- RhTeBr, neutral Te vacancy in a sheet, 36-atom cell, from the pure elements: HSE (remark: doubtful: it includes the strain energy of another functional's geometry) E_form 3.49 eV
- In2Ga3As3Sb2 (I-4m2), neutral Ga vacancy (next to 4 Sb), 30-atom cell, from the pure elements: GGA-PBEsol E_form 2.12 eV
- Ga4NP2As (P3m1), Ga_i^0, 32-atom cell, from the pure elements: r²SCAN (remark: doubtful: a reported test of magnetic order or of stability may not show what is said of it) E_form 0.92 eV
- Hf3Zr3AlBi2 (P-62m), neutral Zr-on-Bi antisite, 27-atom cell, from the pure elements: BEEF-vdW E_form 2.61 eV